{"formula": "amorphous InGaZnO_x (In/Ga/Zn molar ratio 1/1/4)", "case": "Zn atom (bonded to 4 O; 2.47 Å from the defect) at interstitial H (charge +1; as a hydroxyl; nearest metals Zn at 2.3 Å, Zn at 2.4 Å, Zn at 2.5 Å, Zn at 2.6 Å and In at 2.7 Å)", "xc": "DFT-r2SCAN", "remark": "not checked against measurements; a learned potential made the glass; without the cell's charged background, about 0.2 eV higher per unit of positive charge; with the core hole its sign may differ", "initial-state Zn 1s core-level shift (CLS) from the mean Zn binding energy in the defect-free film [eV]": -0.36, "defect-induced initial-state shift in the Zn 1s binding energy of the same atom [eV]": 0.06}
{"formula": "amorphous InGaZnO4 (cooled at 270 K/ps)", "case": "Zn atom (bonded to 4 O; 2.55 Å from the defect) at an O vacancy holding one H (charge -1; as H on metal; the missing O was bonded to 1 In, 1 Ga and 2 Zn; nearest metals Ga at 1.9 Å, Zn at 2.1 Å, In at 2.3 Å, Ga at 2.4 Å and Zn at 2.5 Å)", "xc": "DFT-r2SCAN", "remark": "not checked against measurements; a learned potential made the glass; metals trap two of the electrons, and in HSE06 such forms are almost never as stable as charge +1; without the cell's charged background, about 0.2 eV higher per unit of positive charge; with the core hole its sign may differ", "initial-state Zn 1s core-level shift (CLS) from the mean Zn binding energy in the defect-free film [eV]": 0.44, "defect-induced initial-state shift in the Zn 1s binding energy of the same atom [eV]": 0.57}